tetragonal TaTiSi (P4/nmm) | HSE06 | average DOS within approximately ±0.2 eV of the Fermi level: 0.458 states/eV per atom
trigonal Ti6O (P-31m) | MVS | average DOS within approximately ±0.2 eV of the Fermi level: 0.617 states/eV per atom
rhombohedral Bi2SnZn (R3m) | r2SCAN+SOC | average DOS within approximately ±0.2 eV of the Fermi level: 0.160 states/eV per atom | mean Fermi velocity ⟨vF⟩: 5.112 10⁵ m/s
tetragonal IrCo3Nb4 (I4/mmm), under uniaxial strain of -4.5% in the [110] direction | LDA | average DOS within approximately ±0.2 eV of the Fermi level: 0.917 states/eV per atom | energy relative to the unstrained structure: 7.805 meV atom⁻¹ | stress along the uniaxial loading direction (positive for tension): -3.652 GPa
tetragonal Cu8Co (I4/mmm), constrained to the CoNi8 lattice | PBEsol | average DOS within approximately ±0.2 eV of the Fermi level: 0.644 states/eV per atom | spin polarisation near the Fermi level: -48.44 % | maximum atom-resolved spin moment: 0.879 Bohr magnetons
tetragonal Ga3V (I4/mmm) | HSE06 | average DOS within approximately ±0.2 eV of the Fermi level: 0.114 states/eV per atom | shear modulus (VRH average): 92.68 GPa | Young's modulus (Voigt–Reuss–Hill average): 225.2 GPa | C11: 251.3 GPa | C12: 100.2 GPa | C13: 54.94 GPa
hexagonal Al2Pt3La (P6/mmm), sheared by +4.5% between the [0001] and [11-20] axes | vdW-DF-C09 | average DOS within approximately ±0.2 eV of the Fermi level: 0.335 states/eV per atom | energy relative to the unstrained structure: 7.957 meV atom⁻¹ | σ_shear: 3.153 GPa
orthorhombic MoHf2VC4 (Pmmm) | HSE12s | average DOS within approximately ±0.2 eV of the Fermi level: 0.350 states/eV per atom
monoclinic ZrHfSr2P4 (P2/m) | PBEsol+U | average DOS within approximately ±0.2 eV of the Fermi level: 0.151 states/eV per atom
D022 Al3Ta (I4/mmm), sheared by +0.75% between the [100] and [001] axes | PBEsol | average DOS within approximately ±0.2 eV of the Fermi level: 0.169 states/eV per atom | mean Fermi velocity ⟨vF⟩: 3.277 10⁵ m/s | energy relative to the unstrained structure: 0.300 meV atom⁻¹ | σ_shear: 0.824 GPa
rhombohedral AuHf2C (R3m) | HSE06 | average DOS within approximately ±0.2 eV of the Fermi level: 0.812 states/eV per atom | mean Fermi velocity ⟨vF⟩: 3.106 10⁵ m/s
MnIr (Cmmm) | PBEsol (remark: not the ground state) | average DOS within approximately ±0.2 eV of the Fermi level: 1.085 states/eV per atom | mean Fermi velocity ⟨vF⟩: 2.906 10⁵ m/s | spin polarisation near the Fermi level: 11.20 % | maximum atom-resolved spin moment: 1.338 Bohr magnetons